Calculated properties

single iron atom on the (100) face of rhodium by r2SCAN+rVV10 (remark: the program warned about an electronic state) => d(ad–Rh), shortest, most stable site 2.44 Å, height h at the preferred adsorption site, above the top atom of the clean surface 1.54 Å, q_Bader at the most stable adsorption site 0.58 e, magnitude of the adatom's Hirshfeld magnetic moment (spin only) at the lowest-energy site 3.58 μ_B